First-principles data

SrAl2C2 (strontium aluminum carbide) (#164), carriers: electrons / a model fitted to full electron-phonon transport (PBEsol, on bands fitted to HSE06's) / peak thermoelectric power factor for electron doping: 22 μW/(cm K²)
Zn2GeSiAs4 (#82), carriers: electrons / a model fitted to full electron-phonon transport (PBEsol, on bands fitted to HSE06's, with spin-orbit coupling) / peak thermoelectric power factor for electron doping: 40 μW/(cm K²)
Y4C3 (yttrium carbide) (#220), carriers: electrons / a model fitted to full electron-phonon transport (PBEsol, on bands fitted to HSE06's, with spin-orbit coupling) / peak thermoelectric power factor for electron doping: 11 μW/(cm K²)
Sc4C3 (scandium carbide) (#220), carriers: electrons / a model fitted to full electron-phonon transport (PBEsol, on bands fitted to HSE06's) / peak thermoelectric power factor for electron doping: 26 μW/(cm K²)
InAlSb2 (indium aluminum antimonide) (#122), carriers: electrons / a model fitted to full electron-phonon transport (PBEsol, on bands fitted to HSE06's, with spin-orbit coupling) (remark: not converged) / peak thermoelectric power factor for electron doping: 26 μW/(cm K²)
LiAlC (lithium aluminum carbide) (#62), carriers: electrons / a model fitted to full electron-phonon transport (PBEsol, on bands fitted to HSE06's) / peak thermoelectric power factor for electron doping: 58 μW/(cm K²)